Calculated properties

rhombohedral FNSr2 (space group No. 166) | DFT-r2SCAN | formation energy from the elements -2.07 eV atom⁻¹